DFT results

When Al4N3P (Pm) (+0.5% biaxial strain in the (001) plane) is calculated with PBE, the elastic strain energy is 0.526 meV/atom and the mean biaxial stress (tension positive) is 1.396 GPa.
When Fe4 Mn1 Ni2 (R3̄m, No. 166) is calculated with PBE, the average DOS within approximately ±0.2 eV of the Fermi level is 1.573 states/eV per atom, the near-EF spin polarization is -18.73 % and the maximum local spin moment is 2.537 μB.